{"formula": "Fe2B", "sg": "I4/mcm", "case": "Pt substituting for Fe, 1 in 16", "xc": "HSE06", "remark": "doubtful", "substitutional energy [eV]": -0.2}
{"formula": "SbAsTe3", "sg": "Pnma", "xc": "TASK", "computed direct gap E_g,dir [eV]": 0.840}
{"formula": "CaMnOS", "sg": "Cmc21", "xc": "HSE06", "remark": "not the ground state", "volume [Å³/atom]": 19}
{"formula": "Al5Hg2In3Sb8Te2", "sg": "Pm", "xc": "PBEsol", "formation energy from the elements [eV atom⁻¹]": -0.1}
{"formula": "tin monosulfide (SnS)", "sg": "P21/m", "case": "neutral vacancy on the S sublattice (V_S), supercell size: 32 atoms, chemical potential limit: Sn-rich", "xc": "rVV10", "formation enthalpy [eV]": 1.0}
{"formula": "As2BaCrCu", "sg": "I-4m2", "case": "(100) surface plane, thickness t = 8.1 Å", "xc": "LDA", "remark": "doubtful: it includes the strain energy of another functional's geometry", "specific surface energy [J/m^2]": 1.0}
{"formula": "Ga2MgNb", "sg": "P4/mmm", "xc": "r2SCAN", "density of electronic states g(E) within roughly 0.4 eV on either side of the Fermi level [states/eV per atom]": 0.475}
{"formula": "SeTe4Zn5", "sg": "I-4m2", "case": "(100) surface plane, thickness t = 4.2 Å", "xc": "vdW-DF2", "remark": "doubtful: it includes the strain energy of another functional's geometry", "specific surface energy [J/m^2]": 0.2}
{"formula": "BiLiO6Sc2", "sg": "R3", "xc": "HISS", "bulk modulus [GPa]": 119}
{"formula": "B1 cadmium oxide", "case": "Te dopant on a Cd site (Te_Cd), 25% Te substitution", "xc": "LDA+SOC", "density of electronic states g(E) within roughly 0.4 eV on either side of the Fermi level [states/eV per atom]": 0.308}
{"formula": "chalcopyrite ZnGeP2", "sg": "I-42d", "case": "Ni substituting for Zn, 1 in 8", "xc": "HSE06", "computed widest gap in the density of states around E_F [eV]": 1.131, "computed gap between the highest occupied and lowest unoccupied levels [eV]": 0.000, "experiment": "undoped ZnGeP2 (I-42d): band gap = 2.2 eV"}
{"formula": "I4Na3Tl", "sg": "Cmmm", "case": "Te dopant on an I site (Te_I) (next to 5 Na and 1 Tl), 6.25% Te substitution", "xc": "TASK", "net magnetic moment of the simulation cell (spin only) [μB]": 0.984, "highest spin magnetic moment among all atomic sites [μB]": 0.354}
{"formula": "In3Pd12Sn", "sg": "P4/mmm", "case": "Pb dopant on an In site (Pb_In) (site 1 of 2), 1 out of 6", "xc": "PET-OMAD-S (machine-learned potential)", "substitutional energy [eV]": 0.6}
{"formula": "AsAuTe", "sg": "Cm", "xc": "HSE06", "remark": "doubtful: it includes the strain energy of another functional's geometry", "formation energy from the elements [eV atom⁻¹]": 0.0}
{"formula": "GaIn2Se2Te", "sg": "Cm", "xc": "rev-vdW-DF2", "volume [Å³/atom]": 30}
{"formula": "Rb2PBr5", "case": "(100) film, about 12 Å thick (on the ordered crystal's own axes), with I for the outermost Br", "xc": "r2SCAN", "IP [eV]": 5.9}